First-principles data

* tetragonal BaSn2P2 (P42mc), carriers: holes: HSE06 least vertical distance from the holes' band to the next, near its edge, in HSE06 0.18 eV